Simulation summary

r2SCAN run on rhombohedral CuAg3Sb3Se8 in No. 166 finished: Ag 4d partial density of states at the Fermi level per eV per Ag atom = 0.097, Cu 3d partial density of states at the Fermi level per eV per Cu atom = 0.69, Sb 5s partial density of states at the Fermi level per eV per Sb atom = 0.15, Sb 5p partial density of states at the Fermi level per eV per Sb atom = 0.076, Se 4p partial density of states at the Fermi level per eV per Se atom = 0.45